First-principles data

- LaZrBr2 in R3m, +1% biaxial strain in the (0001) plane, other dimensions held: LDA (remark: doubtful: the average over energy may be far from the value at the Fermi level itself, and can even change the other way) density of states N(E) averaged over approximately E<sub>F</sub> ± 0.2 eV 1.135 states/eV per atom
- In8SeS4Te3 in Cmm2: LDA (remark: doubtful: it includes the strain energy of another functional's geometry) formation energy from the elements -0.39 eV atom⁻¹
- ZnTe in F-43m, -0.5% biaxial strain in the (001) plane: PBE strain energy E<sub>s</sub> 0.325 meV/atom, half-trace of the in-plane stress tensor (compression negative) -0.300 GPa
- CuAu-ordered InGaSb<sub>2</sub>: r2SCAN (remark: without LO-TO splitting) ω<sub>max</sub>(Γ) 200 1/cm
- Cu<sub>2</sub>NiSe<sub>3</sub> in P-6m2, no. 187: PBE volume per atom 19.9 Å³/atom
- K<sub>2</sub>Si<sub>2</sub>O<sub>5</sub> in I4<sub>1</sub>/a, no. 88, ε<sub>biax</sub> = -2% in the (110) plane: PBEsol cell length c 7.536 angstrom, density 2.445 g/cc, average distance from each atom to its closest neighbor 1.821 angstrom, smallest first-neighbour distance of potassium 2.559 angstrom, d<sub>max</sub> from K to its first coordination shell 2.598 angstrom, out-of-plane strain normal to (110) 2.981 %; vs measured: unstrained K2Si2O5 (orthorhombic): density = 2.46 g/cm³
- AuAg<sub>3</sub>In<sub>3</sub>Ga in Amm2, no. 38: PBE density of states N(E) averaged over approximately E<sub>F</sub> ± 0.2 eV 0.324 states/eV per atom
- ZnSnN<sub>2</sub> in P3m1, no. 156: RPBE (remark: doubtful: it includes the strain energy of another functional's geometry) formation energy from the elements 0.29 eV atom⁻¹
- CuAgAl<sub>2</sub>Se<sub>4</sub> in I-4, no. 82, ε<sub>biax</sub> = +2% in the (001) plane: PBEsol volume per atom 23.0 Å³/atom
- NbWSn<sub>2</sub>Te<sub>8</sub> in P3m1, no. 156, pressure: 6 GPa: rev-vdW-DF2 unit-cell parameter a 3.456 angstrom, cell length c 28.82 angstrom, density 8.550 g/cc, average distance from each atom to its closest neighbor 2.936 angstrom, Te-site bond distance averaged over the first neighbor shell 3.031 angstrom
- ScBiAl2O6 in P-3m1: PBEsol direction-averaged hole mass m<sub>h</sub> (harmonic mean) 1.264 mₑ
- B-Nb2O5 in C2/c, -1% uniaxial strain along [100]: SevenNet-0 (machine-learned potential) strain energy E<sub>s</sub> 0.713 meV/atom, tension-positive uniaxial stress -1.785 GPa
- Sr2CuO2I2, sheet: PBE unit-cell parameter a 4.061 angstrom, average distance from each atom to its closest neighbor 2.586 angstrom, thickness excluding van der Waals radii 6.889 angstrom, smallest first-neighbour distance of iodine 3.373 angstrom, d<sub>max</sub> from I to its first coordination shell 3.445 angstrom
- WMoO6 in P21/m: PET-MAD-S 1.6 (machine-learned potential) G<sub>VRH</sub> 76.32 GPa, modulus of elasticity (Hill average) 187.3 GPa
- Tl2BrCl in P4/mmm: PBE electron effective mass 0.23 mₑ
- Sc2GeSiO7 in Cm: optB88-vdW electron effective mass 2.21 mₑ
- Ba<sub>2</sub>RuNbO<sub>6</sub> in Pmmm, no. 47: r2SCAN total magnetic moment per atom 0.12 Bohr magnetons per atom
- CuHg<sub>3</sub> in Pm-3m, no. 221: LAK formation energy from the elements 0.48 eV atom⁻¹
- HfC in Fm-3m, on the lattice of HfN: r2SCAN density of states N(E) averaged over approximately E<sub>F</sub> ± 0.2 eV 0.120 states/eV per atom
- Sn<sub>4</sub>S<sub>5</sub>Se<sub>3</sub> in Cm, no. 8, uniaxial strain ∥ [100]: -0.8%: PBEsol strain energy E<sub>s</sub> 0.336 meV/atom, tension-positive uniaxial stress -0.511 GPa
- Cu<sub>3</sub>V<sub>2</sub>MnO<sub>6</sub> in C2/m, no. 12: PBE+U total magnetic moment per atom 0.67 Bohr magnetons per atom
- L21 Ni<sub>2</sub>CuSn: PBEsol formation energy from the elements -0.17 eV atom⁻¹
- TaNbMo<sub>2</sub> in P2/m, no. 10, uniaxial strain ∥ [100]: +1.2%: PBEsol d<sub>max</sub> from Ta to its first coordination shell 2.835 angstrom, mean transverse strain ε<sub>trans</sub> -0.461 %
- NaLaSn<sub>2</sub>O<sub>6</sub> in Fm-3m, no. 225, pressure: 10 GPa: LDA electron effective mass 0.27 mₑ